Computed values

| formula | case | theory | remark | QCC C_Q for Zn-67 [MHz] | η (EFG) |
|---|---|---|---|---|---|
| amorphous InGaZnO4 | Zn atom (neighbours O at 1.97, 2.00 and 2.01 Å; H at 1.72 Å; nearest metal Zn at 2.77 Å; 1.72 Å from the defect) at interstitial H (charge -1; as H on metal; nearest metals Zn at 1.7 Å, Zn at 1.8 Å, Ga at 3.0 Å, Ga at 3.0 Å and Zn at 3.2 Å) | HSE06 on r2SCAN geometries | such values missed their lab check; a learned potential made the glass; usually not the lowest form at this charge | 32.0 | 0.36 |